When TiF4 (C2/c) is calculated with r2SCAN+rVV10, the mean electron mass is 24.00 electron masses. When Ba6As2NBr3 (C2/m) is calculated with r2SCAN+rVV10, the mean electron mass is 0.60 electron masses. When AuBr2CsF (I4/mmm) is calculated with r2SCAN+rVV10, the mean electron mass is 0.09 electron masses. We ran r2SCAN+rVV10 on BiCdFSr (P4/nmm) and found that its mean electron mass is 0.15 electron masses. When Br8La2Pb (C2/m) is calculated with r2SCAN+rVV10, the mean electron mass is 4.70 electron masses. We ran r2SCAN+rVV10 on Cs2HfHo2S6 (C2/m) and found that its mean electron mass is 0.64 electron masses. We ran r2SCAN+rVV10 on AsBiCaMg2 (P3m1) and found that its mean electron mass is 0.39 electron masses. When CsAcMnSe3 (Cmcm) is calculated with r2SCAN+rVV10, the mean electron mass is 3.10 electron masses. We ran r2SCAN+rVV10 on Cl2Se2Th (C2/m) and found that its mean electron mass is 0.47 electron masses. When CrF6PbRb (P3) is calculated with r2SCAN+U, the mean electron mass is 3.00 electron masses. When C12H8CoCuN8O4 (C2/c) is calculated with r2SCAN+rVV10, the mean electron mass is 24.00 electron masses. When Ca7CrN6 (Pbcn) is calculated with r2SCAN, the mean electron mass is 3.20 electron masses. We ran r2SCAN+rVV10 on C2HCsN8 (Pc) and found that its mean electron mass is 6.20 electron masses. We ran r2SCAN on CaBe(PO4)F (P21/c) and found that its mean electron mass is 0.64 electron masses. When NpO6PbPd (P-31c) is calculated with r2SCAN, the mean electron mass is 3.70 electron masses. We ran r2SCAN+rVV10 on Cl5CuKTl2 (Ibam) and found that its mean electron mass is 5.80 electron masses. We ran r2SCAN on PtS (P42/m) and found that its mean electron mass is 0.66 electron masses. When CuC3N2H4Cl3 (P-1) is calculated with r2SCAN+rVV10, the mean electron mass is 11.00 electron masses. We ran r2SCAN+rVV10 on La2ScSe6Y (P21/c) and found that its mean electron mass is 1.70 electron masses. When CaBiO3 (R3) is calculated with r2SCAN, the mean electron mass is 0.70 electron masses. We ran r2SCAN on Ba2ClInO3 (P4/nmm) and found that its mean electron mass is 0.39 electron masses. When Co3O8Te (P63mc) is calculated with r2SCAN+U, the mean electron mass is 12.00 electron masses. When RaCdF4 (Cmc21) is calculated with r2SCAN, the mean electron mass is 0.52 electron masses. We ran r2SCAN on sanbornite (BaO5Si2) and found that its mean electron mass is 0.50 electron masses. We ran r2SCAN on CaZnTi2O6 (C2/c) and found that its mean electron mass is 3.70 electron masses. When Ca3GaN3 (Cmcm) is calculated with r2SCAN, the mean electron mass is 0.28 electron masses. When PuRbS4 (P4/nbm) is calculated with r2SCAN, the mean electron mass is 4.20 electron masses. We ran r2SCAN on Y3AlO6 (Cmc21) and found that its mean electron mass is 0.97 electron masses. When C21H14F2OS (P21) is calculated with r2SCAN+rVV10, the mean electron mass is 3.00 electron masses. We ran r2SCAN on CsRbGeO3 (C2/m) and found that its mean electron mass is 0.43 electron masses. When Bi2O5Zn (Pbca) is calculated with r2SCAN, the mean electron mass is 0.43 electron masses. When Al2GaTe3 (C2/m) is calculated with r2SCAN+rVV10, the mean electron mass is 0.42 electron masses.